| Compound | Space group | Case | Functional | Remark | Result |
|---|---|---|---|---|---|
| an S vacancy with added Cl near the interface of amorphous Al2O3 on monolayer MoS2 | - | 1.5 Å into the monolayer MoS2 from interface 1 | TASK | one site in one model; shallow levels aren't counted | thermodynamically stable charge state for a Fermi energy at the VBM of single-layer MoS2 1 e; stable charge state with the Fermi level at the conduction band minimum of monolayer MoS2 0.00 e |
| amorphous indium gallium zinc oxide with an atomic ratio of In:Ga:Zn = 2:3:1 | - | O atom (of those within 4 Å) whose 1s level changes most at an O vacancy (charge 0) | r2SCAN with half a core hole | such values missed their lab check; a learned potential made the glass; some sites may ionize in a larger cell; some sites include a lasting rearrangement of the glass | average defect-induced shift in the oxygen K-edge absorption onset over the 3 sites with 3 In and 1 Zn bonded neighbours, each referenced to the same atom without the defect -0.56 eV; average defect-induced shift in the oxygen K-edge absorption onset over the 5 sites with 1 In and 2 Ga bonded neighbours, each referenced to the same atom without the defect -0.58 eV; per-atom defect-induced shift of the O K-edge onset, averaged over the 4 O sites coordinated by 1 In, 1 Ga and 1 Zn -0.23 eV; site-averaged oxygen K-edge X-ray absorption centroid shift (32 sites, each referenced to the same atom without the defect) -0.12 eV; shift in the center of gravity of the O K-edge absorption spectrum relative to the same atom in the defect-free structure, lowest value among 32 sites -0.95 eV; defect-induced shift of the O K-edge XAS centroid for the same atom (highest of 32 sites) 0.41 eV |
| free-standing (001) slab of polar orthorhombic (Pca21) ZrO2 with 8 cation layers | - | polar axis [001], adsorbed species: OH⁻ (positive face) and H⁺ (negative face), 1 each per 27 Å² | one-shot HSE06 on r2SCAN+rVV10 orbitals and geometries | not checked against measurements; rough, as the bare film leaves this phase | E_ads per charge pair put on the faces of the bare film by taking up H2O (negative if favourable) -0.112 eV |
| unmodified NiAl (110) surface | - | ordered monolayer of the phosphonic acid C4H11O3P (R-PO(OH)2 → RPO3* + H2, R = butyl), surface density 4.33 molecules per nm², 1 in each cell | BEEF-vdW on rev-vdW-DF2 geometries | not checked against measurements | SAM formation energy per molecule vs the unfunctionalized surface and gas-phase precursor (negative if exothermic) -2.05 eV; WF of the uncoated surface 4.93 eV |
| tetragonal (P42/nmc) HfO2 with Gd on 6.25% of the cation sites and compensating vacancies on 1.56% of the O sites | - | clamped to the polar phase's (001) plane at 0% biaxial strain, in its own lowest orientation, one quasi-random Hf30Gd2O63 cell | DFT-PBEsol | the same calculation in r2SCAN+rVV10 missed its lab check; the tetragonal cell is distorted, and is tetragonal only on average | energy relative to the polar o-phase (Pca2_1) film 36.1 meV per formula unit |
| In3AlAs4 | P-43m, #215 | K_Al center, ordered alloy | DFT-HSE06 | spin-orbit coupling matters here, and is left out; a charge may not be stable | (+/0) donor level above the valence band 0.11 eV; (+/0) donor level below the conduction band 0.93 eV; (0/−) acceptor level above the valence band 0.52 eV; (0/−) acceptor level below the conduction band 0.52 eV; (−/2−) double acceptor level above the valence band 0.63 eV; (−/2−) double acceptor level below the conduction band 0.41 eV |
| reaction AlH(dmap)* → AlH* + dmap* on Al/Cu-terminated η2-CuAl(001) (axes b < c < a) | - | dmap: 1-dimethylamino-2-propoxide | optB88-vdW//rev-vdW-DF2 | the same calculation in rev-vdW-DF2 missed its lab check | energy barrier for the surface reaction from the adsorbed initial state 1.16 eV |
| gaseous InH2 | - | name: indium dihydride | G0W0@ωB97X-D3(BJ)//ωB97X-D3(BJ) | not checked against measurements | binding energy of occupied level 7, counted from the highest, with levels of like energy grouped 25.0 eV |
| Mg3CdTe4 | P-43m, #215 | Hf_Mg center, ordered alloy | DFT-HSE06 | - | 0–0 transition energy for hole capture starting from charge state +1 1.42 eV; Franck–Condon shift for hole capture at charge +1 0.27 eV; average vibrational quantum for hole capture by a center of charge +1 22 meV; lower bound on the electron–phonon coupling strength (Huang–Rhys S) for hole capture at defect charge +1 12.2; classical barrier for nonradiative hole capture in charge state +1 1.20 eV; vertical emission energy for radiative hole capture by the +1 state 1.15 eV |
| reconstructed clean β-Si3N4(0001) surface after replacement of 4.0 N atoms per nm² with 3 Br each | - | reaction N(surface) + 3/2 Br2(g) → 3 Br(surface) + 1/2 N2(g), 1.50 nm^2 surface supercell | RPBE//r2SCAN+rVV10 | not checked against measurements; a rebuilt layer, which a real surface needn't reach; its edge-sharing tetrahedra may be unusually reactive | coverage-averaged reaction energy, 0 → this coverage -2.47 eV |
| clean GaAs (110) | - | reaction AsH3(g) → AsH2* + H* (dissociative adsorption; AsH2 goes to the Ga atom and H to the Sb atom) at two bonded surface atoms (bare Ga and bare Sb), periodic surface cell, 1.35 nm² | rev-vdW-DF2//r2SCAN+rVV10 | not checked against measurements | reactant adsorption energy (negative if bound) -0.50 eV; energy change on going from the separated reactants to the product -0.01 eV; reaction energy relative to the separated reactants, product at the best site found -0.46 eV |
| wurtzite AlN | P63mc | Zn on Al's site next to a vacancy of Al, charge 0, spin 1, about Cs symmetry, nucleus: Zn with 4 N at 1.98 to 2.04 Å, part of the defect, 3.16 Å from the atom with the most spin | r2SCAN on HSE06 geometries | the ground state is unsure; may be spin-contaminated; the isotropic part lacks core polarization | isotropic hyperfine coupling constant of ⁶⁷Zn 11.2 MHz; ⁶⁷Zn dipolar hyperfine coupling T (A∥ = a_iso + 2T) 1.51 MHz |
| amorphous indium gallium zinc oxide with an atomic ratio of In:Ga:Zn = 2:1:3 | - | Zn atom (bonded to 4 O; 3.64 Å from the defect) at an O vacancy (charge 0; the missing O was bonded to 2 In and 2 Zn; nearest metals In at 1.3 Å, Zn at 2.1 Å, In at 2.4 Å, Zn at 3.1 Å and Zn at 3.1 Å) | DFT-r2SCAN | not checked against measurements; a learned potential made the glass; with the core hole its sign may differ | initial-state contribution to the Zn 1s binding energy shift from the average over Zn atoms in the defect-free film 0.16 eV; initial-state chemical shift of the Zn 1s XPS binding energy from the same atom's defect-free value 0.24 eV |
| initially bare W(110), after adsorbing 1.2 S per nm² | - | reaction H2S(g) → S(surface) + H2(g), 0.85 nm² cell | r2SCAN+rVV10 | this method missed its lab check | coverage-averaged reaction energy, 0 → this coverage -3.28 eV |
| a-Al2O3/a-In3GaZn2O8 stack | - | Ga atom (bonded to 4 O at 1.81 to 1.87 Å; 3.4 Å from the defect's centre; 0.2 Å into the amorphous In3GaZn2O8 from the interface) at an O vacancy with added NH (charge +3; spin moment 1 μB; 1.0 Å into the amorphous In3GaZn2O8 from the interface) in a stack | HSE06 ΔSCF | atoms' shifts narrowly missed their lab check; one small model of the interface; the mean of any spin-split line; includes a wider rearrangement of the stack; atoms move off their sites | ΔBE (Ga 2p, same atom, with defect minus without) 0.70 eV |
| Ge(100)-(2×1), with one OH and one H on each dimer, and every OH on the same side of the row | - | band of the N-C stretch of CH3 bonded to N (mixed with the C-C stretch of CH3 bonded to C; the lower in wavenumber of 2 such; one mode per cell) at the reacting site after the step O-H* + Hf(NEtMe)4 → O-Hf(NEtMe)3* + HNEtMe, 1.3 nm² cell | rev-vdW-DF2 | not checked against measurements; the product may have lower forms | infrared intensity per cell for polarization perpendicular to the surface 2.4 km/mol |
| a Ge vacancy near the interface of HfO2/SiO2 on Si0.75Ge0.25(001) strained to Si | - | 1.7 Å into the Si0.75Ge0.25 from interface 4, the lower (001) face of Si0.75Ge0.25 against SiO2, at a site bonded to 4 Si | DFT-HSE06 | one site in one model; one charge is only metastable; includes a wider rearrangement of the stack; the defect moves or rebonds away from this site; this method missed its lab check; includes rebonding | defect transition level above the valence band of Si0.75Ge0.25 for charge -1 → 0, without lattice relaxation after the transition 0.83 eV; E(q = 0, geometry of q = -1) − E(q = 0, relaxed geometry) 0.45 eV; configuration coordinate displacement ΔQ for the 0/-1 transition 3.8 amu^½ Å |
| H interstitial in amorphous In-Sb-O (In:Sb = 5:1) | - | charge: -1, H–In bonds: 1.84 Å and 1.90 Å, nearest O to H: 2.45 Å | DFT-r2SCAN | a learned potential made the glass; this method's wavenumbers just missed their lab check | frequency of the highest harmonic H mode 1639 1/cm; Bader atomic charge of H -0.42 e |
| Zn2SnO4 (P4122), with 12.5% of Sn replaced by Sb (1.5 × 10^21 cm^-3) | - | periodic dopants in the neutral charge state, lattice vectors of the r2SCAN-relaxed undoped host | DFT-r2SCAN | the same calculation in HSE06 missed its lab check | Δm*_opt/m*_opt due to SOC (rigid-band undoped host, same electron count) 0.0 % |
| gas-phase addition step Nb((CH3)3CN)(N(CH3)2)3 + BCl3 → Nb(BCl2NC(CH3)3)(N(CH3)2)3Cl | - | - | PW6B95-D3(BJ)//ωB97X-D3(BJ) | not checked against measurements | singlet TS enthalpy at 298 K with respect to the isolated reactants (step 2 of 2) -104.8 kJ/mol |
| amorphous indium gallium zinc oxide with an atomic ratio of In:Ga:Zn = 2:1:2 | - | Zn atom (neighbours O at 2.03, 2.06, 2.19 and 2.50 Å; H at 1.57 Å; nearest metal Zn at 2.72 Å; 1.57 Å from the defect) at interstitial H (charge -1; as H on metal; nearest metals Zn at 1.6 Å, Ga at 2.9 Å, In at 3.0 Å, Zn at 3.0 Å and In at 3.5 Å) | LAK ΔSCF on r2SCAN geometries | not checked against measurements; a learned potential made the glass; usually not the lowest form at this charge; without the cell's charged background, about 0.2 eV higher per unit of positive charge | Zn 2p binding energy relative to the average for zinc in the defect-free film 0.17 eV |
| SiH2Cl2 + HBr → SiHBrCl2 + H2 (gas-phase protonolysis) | - | - | transition-state theory with Eckart tunneling on PBE0-D3(BJ)//ωB97X-D3(BJ) | the same calculation in ωB97M-V missed its lab check on rates | log10 rate constant (cm3 molecule-1 s-1, 100 °C, high-P limit) -31.4; log10 rate constant (cm3 molecule-1 s-1, 200 °C, high-P limit) -27.5; log10 rate constant (cm3 molecule-1 s-1, 300 °C, high-P limit) -24.9; log10 rate constant (cm3 molecule-1 s-1, 400 °C, high-P limit) -23.0 |
| uncovered monoclinic WO3 (001) | - | etch step SF6(g) → F (on 1 W) + SF5 (on 1 O) (SF6 breaking its S-F bond), 1.08 nm^2 surface supercell | HSE06-D3(BJ)//r2SCAN+rVV10 | not checked against measurements; a lower path may exist | reaction barrier with respect to the adsorbed reactant 3.04 eV; saddle-point energy relative to the separated reactants 2.64 eV; activation energy of the reverse reaction 2.60 eV; overall barrier height, max(Ej − Ei) for state j after state i 3.04 eV |
| TiSi2 | Cmcm, #63 | Ni_Ti center | RPBE on r2SCAN geometries | not checked against measurements | heat of solution of nickel (references: bulk Ni and bulk Ti) 2.23 eV |
| orthorhombic perovskite PbZrO3 | Pbam, #55 | Li_Pb center, site 4g, CN = 4 (O), d_avg = 2.50 Å | DFT-HSE06 | the host's gap is unsure; not checked against measurements | (3+/−) transition level above the valence band 0.52 eV; (3+/−) transition level below the conduction band 3.41 eV |
| reaction hfac* → CHC(CF3)O* + CF3CO* on Rh(100) | - | hfac: hexafluoroacetylacetonate | RPBE//rev-vdW-DF2 | not checked against measurements | ΔE of reaction with adsorbates at infinite separation -0.50 eV |
| NbC | Fm-3m, #225 | Ti_Nb center | RPBE on r2SCAN geometries | not checked against measurements; the ideal crystal is unstable in this method | heat of solution of titanium (references: bulk Ti and bulk Nb) -0.78 eV |
| ZrSi2 | Cmcm, #63 | additional atom of chlorine, kick-out configuration on an Si site | DFT-r2SCAN | a host atom left its site as it relaxed; another form has nearly the same energy | relaxation volume in a 216-site supercell 24.3 Å³; distance from the point-defect atom to the closest zirconium atom 2.44 Å; Q_Bader(Cl), defect atom -0.80 e |
| NH3* on Al-terminated Ni2Al3(10-11) | - | - | rev-vdW-DF2 | - | closest N(ads)–Al(surf) contact 2.07 Å; N–H bond length in the adsorbate 1.03 Å |
| the reaction BF3* → BF2* + F* on Ir(100) | - | - | rev-vdW-DF2 | - | length of the breaking B-F bond in the transition state 2.10 Å; TS imaginary mode frequency with a frozen slab (absolute value) 206 1/cm; q_ads(TS), net Bader charge -0.41 e; ZPVE correction to the forward barrier height -0.06 eV |
| wurtzite BeO | P63mc, #186 | Gd_Be center | r2SCAN with HSE06 band edges | this method missed its lab check | lowest charge state that is stable -3 e |
| monoclinic HfO2 | P21/c | Sc on Hf's site next to Sc on Hf's site, charge -1, spin 1/2, about C1 symmetry, nucleus: O with 2 Hf at 2.01 to 2.03 Å and 1 Sc at 2.15 Å, 2.77 Å from the atom with the most spin | r2SCAN on HSE06 geometries | this charge is never the stable one; in a test radical the isotropic part was over 25% off the all-electron value | isotropic part of the ¹⁷O hyperfine tensor -4.74 MHz; ¹⁷O dipolar hyperfine coupling T (A∥ = a_iso + 2T) -5.82 MHz |